First-principles data

Compound  Symmetry  Theory  Formation energy [eV per atom]
Fe14BeZn  P4/mmm  r2SCAN meta-GGA  0.0